crystal  system  theory  remark  length of the shortest titanium–silicon bond [Å]  longest Ti-Si bond distance [Å]  Ti–Cl(ads) bond length [Å]  Ti–Mo(ads) bond length [Å]
bare (001) surface of C54-TiSi<sub>2</sub>  surface Ti atom (bonded to 8 Si, and to Cl and Mo of the adsorbate; 0.1 Å above the adsorbate-free surface's top heavy atom) beside reacted MoO2Cl2 (split into ClMoO2 (on Si and Ti) and Cl (on Ti)), surface coverage 0.64 nm⁻²  r2SCAN+rVV10  the thin slab distorts; the surface is metastable, as it has a lower form; other products may be lower  2.58  2.86  2.48  3.13